Calculated properties

Crystal, Space group, Method, ε∞ (scissor-corrected to the HSE06 gap), Static dielectric constant ε0 with a scissor correction to the HSE06 gap
chalcopyrite AgGaS2, I-42d, "PBEsol, with the gap widened to HSE06's", 6.0, 9.0